First-principles data

According to PET-MAD-S 1.6+D3(BJ) (machine-learned potential), C6At6 (space group P2_1/c) has a bulk modulus of 16 GPa. According to DFT-HSE06, CsSe3 (space group P-1) has a computed smallest direct gap of 1.861 eV.